Within SevenNet-l3i5 (machine-learned potential), UReB$_3$ in No. 194 (+1.2% biaxial strain in the (0001) plane) is found to have a total energy per atom referenced to zero strain of 5.477 meV/atom and a mean biaxial stress (tension positive) of 6.367 GPa.
C$_4$H$_{10}$Cl$_2$N$_{10}$Zn in No. 15 (+3.6% biaxial strain in the (001) plane, other dimensions held) was studied in rVV10, where its total energy per atom referenced to zero strain equals 2.550 meV/atom and its mean biaxial stress (tension positive) equals 0.931 GPa.
Within DFT (PBEsol), Fe5Pt4Ni in P4/mmm (-0.75% uniaxial strain along [001]) (remark: doubtful) is found to have a total energy per atom referenced to zero strain of 0.530 meV/atom.
Within DFT-LDA, GaBPAs in No. 160 (+2.4% biaxial strain in the (0001) plane) is found to have a total energy per atom referenced to zero strain of 13.48 meV/atom and a mean biaxial stress (tension positive) of 5.263 GPa.
Within PET-MAD-S 1.6 (machine-learned potential), PtAuAg$_{10}$ in No. 8 (+1.6% uniaxial strain along [010], other dimensions held) is found to have a total energy per atom referenced to zero strain of 2.068 meV/atom and a σ$_{uniaxial}$ (tensile > 0) of 2.364 GPa.
Within r2SCAN meta-GGA, CdHg3Zn4Se8 in P3m1 (+0.8% biaxial strain in the (10-10) plane) is found to have a total energy per atom referenced to zero strain of 0.914 meV/atom and a mean biaxial stress (tension positive) of 0.705 GPa.
Ag$_3$GeF$_7$ in No. 160 (+3% uniaxial strain along [11-20], other dimensions held) was studied in SevenNet-l3i5 (machine-learned potential), where its total energy per atom referenced to zero strain equals 2.176 meV/atom and its σ$_{uniaxial}$ (tensile > 0) equals 1.500 GPa.
Within DFT (PBEsol), CaSn$_4$Se$_5$ in No. 166 (+2.4% shear strain between [0001] and [11-20]) is found to have a total energy per atom referenced to zero strain of 2.301 meV/atom and a σ$_{shear}$ of 1.161 GPa.
Within PET-OMat-S+D3(BJ) (machine-learned potential), Mo$_3$S$_2$Se$_4$ in No. 8 (+0.75% biaxial strain in the (001) plane) is found to have a total energy per atom referenced to zero strain of 0.818 meV/atom and a mean biaxial stress (tension positive) of 0.898 GPa.
Within MACE-MPA-0 (machine-learned potential), KNa$_2$YCl$_6$ in No. 146 (+3% biaxial strain in the (0001) plane, other dimensions held) is found to have a total energy per atom referenced to zero strain of 6.092 meV/atom and a mean biaxial stress (tension positive) of 1.012 GPa.
CdHgSeTe in No. 25 (+3% biaxial strain in the (010) plane) was studied in r2SCAN meta-GGA, where its total energy per atom referenced to zero strain equals 11.64 meV/atom and its mean biaxial stress (tension positive) equals 1.990 GPa.
Within DFT (PBEsol), wurtzite ZnPo (+3% biaxial strain in the (0001) plane, other dimensions held) is found to have a total energy per atom referenced to zero strain of 16.20 meV/atom and a mean biaxial stress (tension positive) of 2.594 GPa.
Within EAM (force field), face-centered cubic Pt (-3.6% uniaxial strain along [001]) is found to have a total energy per atom referenced to zero strain of 2.274 meV/atom and a σ$_{uniaxial}$ (tensile > 0) of -1.177 GPa.
Within SevenNet-l3i5 (machine-learned potential), Mn$_5$FePt$_2$Ni$_8$ in No. 2 (-1% biaxial strain in the (001) plane) is found to have a total energy per atom referenced to zero strain of 1.633 meV/atom and a mean biaxial stress (tension positive) of -2.170 GPa.
Within BEEF-vdW, Sb$_4$S$_3$ in No. 166 (+2% biaxial strain in the (0001) plane, other dimensions held) is found to have a total energy per atom referenced to zero strain of 6.761 meV/atom and a mean biaxial stress (tension positive) of 1.859 GPa.
In$_2$Al$_5$As$_4$Sb$_3$ in No. 160 (+0.75% uniaxial strain along [0001]) was studied in PET-OMat-S (machine-learned potential), where its total energy per atom referenced to zero strain equals 0.422 meV/atom and its σ$_{uniaxial}$ (tensile > 0) equals 0.663 GPa.